HfGeO4 (space group Pmn21), Ta substituting for Hf, 1 in 4 by PBEsol (remark: doubtful) -> energy of substitution 2.3 eV